compound; symmetry; case; functional; remark; result
BaAg₂SnTe₂SSe; P1, #1; -; SCAN0; doubtful: it includes the strain energy of another functional's geometry; ΔH_mix relative to BaAg₂SnS₃Se (P1) and BaAg₂SnTe₃Se (P1) 12.77 meV per atom
Sc₂Zr₂N₃(001) surface; C2/m, #12; thickness t = 10.9 Å; SOGGA; -; DOS near EF (about ±0.2 eV) 0.587 states/eV per atom
Sc₆O₅; C2/m, #12; -; MACE-MPA-0 (machine-learned potential); -; mean atomic volume 12.5 A^3/atom
Cd2ZnSSe2; Cmc21; -; MS-PBEl; -; "computed largest eigenvalue gap in the neighborhood of the Fermi level 1.356 eV; computed gap between the highest occupied and lowest unoccupied levels 1.356 eV"
Zr₄AlC₃; P6₃/mmc, #194; neutral Zrᵢ defect, calculated in a cell of 48 atoms; r²SCAN; -; largest displacement of a host atom 1.828 Å
Ba2PdCuP2; P-6m2; (11-20) surface, 4.2 Å film; HSE; -; computed band gap Eg 0.00 eV
Hf6MoAl; I4/mmm; -; GGA-PBEsol; -; B0 126 GPa
wolframite-type MgMoO₄; -; Pb_Mo defect, on 1 of 4 sublattice sites; LDA+U; -; "total spin moment ms of the cell 2 Bohr magnetons; largest atomic spin magnetic moment 0.499 Bohr magnetons"
β′-MoO₃; -; Ru_Mo defect (site 2 of 2), on 1 of 8 sublattice sites; r²SCAN; -; total spin moment ms of the cell 2 Bohr magnetons
IrCo₈(001) surface; I4/mmm, #139; thickness t = 5.3 Å; GGA-PBEsol; -; magnetization M 1.71 Bohr magnetons per atom
NiAu(001) surface; P4/nmm, #129; thickness t = 13.9 Å; r²SCAN; -; surface energy per unit area 0.96 J/m²
VRh₃(0001) surface; P6₃/mmc, #194; thickness t = 8.5 Å; r²SCAN; -; WF 5.06 eV
Zr₃Pt₂PdZn₃; P6̄2m, #189; -; MACE-MPA-0 (machine-learned potential); -; softest optical mode frequency at q = 0 (negative if unstable) 79.34 cm-1
TaRu3Co2Al4; Amm2; (010) surface, 8.4 Å film; HSE; -; "DOS near EF (about ±0.2 eV) 0.328 states/eV per atom; spin polarization near the Fermi level 18.54 %; largest atomic spin magnetic moment 1.725 Bohr magnetons"
2H-NbS₂; P6₃/mmc, #194; Ca_Nb defect, on 1 of 8 sublattice sites; GFN1-xTB (tight binding); -; DOS near EF (about ±0.4 eV) 0.881 states/eV per atom
SrMgZn2Ge2; P-3m1; -; GGA-PBEsol; -; B0 56 GPa